PBE predicts that a free-standing 2D crystal of PbSe has an in-plane ⟨Y_2D⟩ of 47.67 N/m.

PBEsol gives FeCoTe₂ in Imm2, no. 44 a lattice parameter a of 3.933 angstrom, a cell parameter along the b axis of 10.20 angstrom, a lattice parameter c of 6.819 angstrom, a mass density of 8.979 g/cm^3, an avg. NN distance r_NN of 2.527 angstrom and a shortest Te–neighbor distance in the first coordination shell of 2.560 angstrom.

r2SCAN gives Ag3Cu2NiSn2 in Amm2 (-2.25% biaxial strain in the (010) plane) a N(E) within ~0.2 eV of E_F of 0.382 states/eV per atom.

PBEsol predicts that ordered Hf₀.₅Zr₀.₅O₂ in C2/m, no. 12 (+1% (010) biaxial strain) has a calculated electronic band gap of 3.3 eV.

PBE predicts that ordered Ge₀.₃Si₀.₇ in Cm, no. 8 (+1% (100) biaxial strain) has a lattice parameter a of 13.03 angstrom, a cell parameter along the b axis of 3.968 angstrom, a lattice parameter c of 9.718 angstrom, a mass density of 3.163 g/cm^3, an avg. NN distance r_NN of 2.396 angstrom and a shortest Ge–neighbor distance in the first coordination shell of 2.432 angstrom.

EAM (force field) gives Pt₇Cu₃ in C2, no. 5 a mean atomic volume of 14 Å³/atom.

PBE+D3(BJ) predicts that ordered HfS₀.₅Se₀.₅Te in P3m1, no. 156 (P3m1 ordered phase, 30% dissimilar pairs) has a formation energy from the elements of -1.2 eV/atom.

PBEsol gives In₂Ga₂N₃As in Pmm2, no. 25 (+0.5% (100) biaxial strain) a longest N bond length in the first coordination shell of 2.183 angstrom and a strain along the (100) plane normal of -0.405 %.

GFN1-xTB (tight binding) predicts that ordered Sn₀.₅Si₁.₅GeC in Cm, no. 8 (uniaxial strain ∥ [100]: +1%) has a calculated electronic band gap of 0.0 eV.

r2SCAN predicts that CuZn₂O₃ in P3m1, no. 156 has a N(E) within ~0.2 eV of E_F of 0.465 states/eV per atom.

PBEsol predicts that cubic PbTiO3 in Pm-3m has a direction-averaged hole mass m_h (harmonic mean) of 0.414 m0, a Hill-averaged shear modulus G_H of 98.88 GPa, a Young's modulus (Voigt–Reuss–Hill average) of 252.8 GPa, a C11 of 318.3 GPa and a C12 of 126.0 GPa. As measured, it has a C11 of 234 GPa (cubic paraelectric, 783 K). As measured, PbTiO3 (P4mm) has a Young's modulus of 81 GPa (298 K).

PBE+D3(BJ) gives ordered GaTe₀.₅Se₀.₅ in P6̄m2, no. 187 (P6̄m2 ordered phase, 35% dissimilar pairs) a relative energy taking the P6̄m2 atomic ordering with 30% unlike-species pairs as zero of 0.447 meV per atom.

PBE predicts that RbGaSiO4 in P63 (on the lattice of RbAlSiO4) has an effective mass of electrons of 0.46 m0.

MACE-MPA-0 (machine-learned potential) gives Ba₂BiNbO₆ in P4/mmm, no. 123 a lowest Γ-point phonon frequency excluding acoustic modes (imaginary reported as negative) of -255.9 cm^-1.

MACE-MPA-0 (machine-learned potential) predicts that TiSi in Cmmm (+1% biaxial strain in the (010) plane) (remark: without LO-TO splitting) has a top zone-centre optical mode of 362 cm^-1.

PBE gives PdAgSn₈ in C222, no. 21 a N(E) within ~0.2 eV of E_F of 0.391 states/eV per atom.